DFT results

ZnVSiO5 (P-1) / r2SCAN+U / mean Bader basin volume (Zn) 10.4 Å³ / mean Bader basin volume (V) 6.8 Å³ / mean Bader basin volume (Si) 2.8 Å³ / mean Bader basin volume (O) 13.4 Å³
VMn3Pd12 (P4/mmm, tetragonal) / r2SCAN / mean Bader basin volume (V) 10.0 Å³ / mean Bader basin volume (Mn) 10.9 Å³ / mean Bader basin volume (Pd) 16.1 Å³
LiCuNp2O2Se2 (P-4m2) / r2SCAN / mean Bader basin volume (Li) 3.3 Å³ / mean Bader basin volume (Cu) 15.1 Å³ / mean Bader basin volume (Np) 19.5 Å³ / mean Bader basin volume (O) 12.0 Å³ / mean Bader basin volume (Se) 28.4 Å³
ZrMoB3 (Cmcm, orthorhombic) / r2SCAN / mean Bader basin volume (Zr) 11.1 Å³ / mean Bader basin volume (Mo) 13.4 Å³ / mean Bader basin volume (B) 8.9 Å³
CuIn2Te4 (C2/m, monoclinic) / r2SCAN+rVV10 / mean Bader basin volume (Cu) 15.1 Å³ / mean Bader basin volume (In) 23.0 Å³ / mean Bader basin volume (Te) 36.6 Å³
ScPt2Zn (Pmmn, orthorhombic) / r2SCAN / mean Bader basin volume (Sc) 9.4 Å³ / mean Bader basin volume (Pt) 20.9 Å³ / mean Bader basin volume (Zn) 11.9 Å³
Ti3Al5 (P4/mmm, tetragonal) / r2SCAN / mean Bader basin volume (Ti) 12.6 Å³ / mean Bader basin volume (Al) 17.7 Å³
MnNi6Ir (P4/mmm, tetragonal) / r2SCAN / mean Bader basin volume (Mn) 10.3 Å³ / mean Bader basin volume (Ni) 11.0 Å³ / mean Bader basin volume (Ir) 16.1 Å³
C10H17NO6 (P21) / r2SCAN+rVV10 / mean Bader basin volume (C) 6.8 Å³ / mean Bader basin volume (H) 5.4 Å³ / mean Bader basin volume (O) 15.4 Å³ / mean Bader basin volume (N) 13.9 Å³
Ti2Rh3Sn (P-3m1, trigonal) / r2SCAN / mean Bader basin volume (Ti) 9.5 Å³ / mean Bader basin volume (Rh) 18.9 Å³ / mean Bader basin volume (Sn) 17.6 Å³
La4YSe5 (I4/m, tetragonal) / r2SCAN+rVV10 / mean Bader basin volume (La) 23.4 Å³ / mean Bader basin volume (Y) 16.7 Å³ / mean Bader basin volume (Se) 32.4 Å³
Sr2GaGeAs (P21/m, monoclinic) / r2SCAN+rVV10 / mean Bader basin volume (Sr) 21.3 Å³ / mean Bader basin volume (Ga) 24.0 Å³ / mean Bader basin volume (Ge) 41.6 Å³ / mean Bader basin volume (As) 36.9 Å³
Y2Pt4Zn3 (Cmce, orthorhombic) / r2SCAN / mean Bader basin volume (Y) 14.5 Å³ / mean Bader basin volume (Pt) 23.0 Å³ / mean Bader basin volume (Zn) 12.3 Å³
Na2ClF6 (P21/c, monoclinic) / r2SCAN / mean Bader basin volume (Na) 8.6 Å³ / mean Bader basin volume (Cl) 10.3 Å³ / mean Bader basin volume (F) 15.8 Å³
Rh9IrZn2 (P4/mmm, tetragonal) / r2SCAN / mean Bader basin volume (Rh) 14.3 Å³ / mean Bader basin volume (Ir) 15.0 Å³ / mean Bader basin volume (Zn) 10.3 Å³
LiAc2InS5 (Cmc21) / r2SCAN / mean Bader basin volume (Li) 3.9 Å³ / mean Bader basin volume (In) 16.6 Å³ / mean Bader basin volume (Ac) 23.8 Å³ / mean Bader basin volume (S) 29.1 Å³
ScHfRuAl (P4mm) / r2SCAN / mean Bader basin volume (Sc) 11.0 Å³ / mean Bader basin volume (Hf) 14.9 Å³ / mean Bader basin volume (Ru) 23.5 Å³ / mean Bader basin volume (Al) 21.6 Å³
Na2VF5 (C2/c, monoclinic) / r2SCAN+U / mean Bader basin volume (Na) 8.5 Å³ / mean Bader basin volume (V) 7.8 Å³ / mean Bader basin volume (F) 16.0 Å³
La16Mg3Ni4Al (R3m) / r2SCAN / mean Bader basin volume (La) 31.1 Å³ / mean Bader basin volume (Mg) 25.9 Å³ / mean Bader basin volume (Ni) 25.8 Å³ / mean Bader basin volume (Al) 39.8 Å³
MnPdRhO6 (P-31c, trigonal) / r2SCAN / mean Bader basin volume (Mn) 7.1 Å³ / mean Bader basin volume (Pd) 10.4 Å³ / mean Bader basin volume (Rh) 10.3 Å³ / mean Bader basin volume (O) 10.1 Å³
Zr3Ti3NiSb2 (P-62m, hexagonal) / r2SCAN / mean Bader basin volume (Zr) 17.3 Å³ / mean Bader basin volume (Ti) 13.4 Å³ / mean Bader basin volume (Ni) 22.4 Å³ / mean Bader basin volume (Sb) 30.5 Å³
Sr2Au2In3 (C2/m) / r2SCAN / mean Bader basin volume (Sr) 20.4 Å³ / mean Bader basin volume (Au) 30.5 Å³ / mean Bader basin volume (In) 27.7 Å³
CsLuHgTe3 (Cmcm, orthorhombic) / r2SCAN+rVV10 / mean Bader basin volume (Cs) 38.7 Å³ / mean Bader basin volume (Lu) 16.1 Å³ / mean Bader basin volume (Hg) 26.1 Å³ / mean Bader basin volume (Te) 44.7 Å³
Pd8In2Bi (P4/mmm, tetragonal) / r2SCAN / mean Bader basin volume (Pd) 17.3 Å³ / mean Bader basin volume (In) 14.6 Å³ / mean Bader basin volume (Bi) 21.8 Å³